Calculated properties

Task: estimate the r2SCAN+rVV10 result for C13H10BrN3 (No. 4).
Answer: electron effective mass 11.00 m_e

Task: estimate the r2SCAN+U result for rutile CoF2.
Answer: electron effective mass 21.00 m_e

Task: estimate the r2SCAN+U result for FeLi4O6Si (No. 5).
Answer: electron effective mass 10.00 m_e

Q: What does r2SCAN meta-GGA give for AsFeO3ScSr2 (No. 129)?
A: The electron effective mass is 1.50 m_e.

Task: estimate the r2SCAN+rVV10 result for CsCuHgS2 (No. 13).
Answer: electron effective mass 0.67 m_e

Q: What does r2SCAN+rVV10 give for Rh2Te4Zn (No. 227)?
A: The electron effective mass is 0.54 m_e.

Task: estimate the r2SCAN+rVV10 result for CH5BN2S (No. 62).
Answer: electron effective mass 0.80 m_e

Q: What does r2SCAN meta-GGA give for Ge2K2Mg2O7 (No. 162)?
A: The electron effective mass is 0.42 m_e.

Task: estimate the r2SCAN+rVV10 result for CuPS4 (No. 15).
Answer: electron effective mass 1.60 m_e

Q: What does r2SCAN+rVV10 give for Ba3KNpS6 (No. 167)?
A: The electron effective mass is 4.60 m_e.

Q: What does r2SCAN meta-GGA give for Cs2PtC2 (P-3m1)?
A: The electron effective mass is 0.37 m_e.

Task: estimate the r2SCAN+rVV10 result for HgO2 (No. 61).
Answer: electron effective mass 0.50 m_e